Computed values

Q: What does DFT-LDA give for a bilayer of MoSSe (Se-Mo-S from the bottom) on MoSSe (S-Mo-Se from the bottom) sliding from AbA BcB to AbA CaC stacking (P = 1 GPa along the layer normal, ABC notation starting at the bottom, uppercase for anion sites) (remark: not checked against measurements)?
A: The 2D elastic constant C11 of one layer is 135.2 N/m and the 2D elastic constant C12 of one layer is 29.4 N/m.

Task: estimate the DFT-LDA result for a bilayer of BiTeCl (Te-Bi-Cl from the bottom) on BiTeCl (Cl-Bi-Te from the bottom) sliding from AcB CaB to AcB AbC stacking (stacking written from the bottom layer up, anion sites capitalized) (remark: not checked against measurements).
Answer: 2D elastic constant C11 of one layer 32.0 N/m and 2D elastic constant C12 of one layer 8.3 N/m